Formula & Symmetry & System & Method & Remark & Work function φ [eV] \\
\hline
orthorhombic Co$_{6}$Fe$_{5}$Si & No. 71 & (001) facet, d$_{slab}$ = 5.9 Å & HSE12s & doubtful & 4.88 \\
cubic CuAu$_{3}$ & No. 221 & (311) facet, d$_{slab}$ = 4.8 Å & WC & - & 5.00 \\
Ti7Ni3 & P63mc & (10-10) surface, 13.5 Å film & HSEsol & - & 3.32 \\
tetragonal In$_{2}$SbTe & No. 123 & (110) facet, d$_{slab}$ = 6.1 Å & r²SCAN & doubtful & 4.68 \\